First-principles data

According to r²SCAN+rVV10, MnSb2Se5 (Cc) has an energy of formation of -0.36 eV per atom.
At the r²SCAN+rVV10 level, SnIr2O7 (P21/c, no. 14) shows an energy of formation of -1.12 eV per atom.
At the r²SCAN+rVV10 level, AlSn2Se5F (P21/c, no. 14) shows an energy of formation of -1.01 eV per atom.
According to r²SCAN, Ti3CrC (P4/mmm, no. 123) has an energy of formation of -0.36 eV per atom.
According to r²SCAN, Sr3SnO4 (Pbcm, no. 57) has an energy of formation of -2.57 eV per atom.
According to r²SCAN, BaGa5Si3 (P4mm, no. 99) has an energy of formation of -0.12 eV per atom.
At the r²SCAN level, LaInGa2O6 (Pbcn, no. 60) shows an energy of formation of -2.45 eV per atom.
According to r²SCAN, VWNi2 (P-1) has an energy of formation of -0.12 eV per atom.